- Sn2Pd8Ti [C2/m, no. 12]: r2SCAN V/N 16.0 Å³ per atom
- AlWTi3 [C2/m, no. 12]: r2SCAN V/N 16.4 Å³ per atom
- Zn3Ir2MgGe2 [P3m1, no. 156]: r2SCAN V/N 15.8 Å³ per atom
- Co8La20C12Te7 [Fm-3m, no. 225]: r2SCAN V/N 23.2 Å³ per atom
- CuAgLiF6 [C2/c, no. 15]: r2SCAN V/N 11.6 Å³ per atom
- UCdBa2S6 [C2/m, no. 12]: r2SCAN+rVV10 V/N 26.1 Å³ per atom
- Ta2CuTe4 [Pm, no. 6]: r2SCAN V/N 24.7 Å³ per atom
- Th3Ce2O9 [I-4m2, no. 119]: r2SCAN+U V/N 15.8 Å³ per atom